{"formula": "Al(CH3)2Cl adsorbed on Al-terminated Al3Ta(110) precovered with 17.2 Al per nm²", "case": "1.4 nm² cell", "xc": "RPBE//rev-vdW-DF2", "remark": "the same calculation in rev-vdW-DF2 missed its lab check on clean surfaces", "adsorption energy, with more negative values meaning stronger binding [eV]": -0.18, "change in adsorption energy relative to the clean surface (positive = weaker binding) [eV]": 0.44}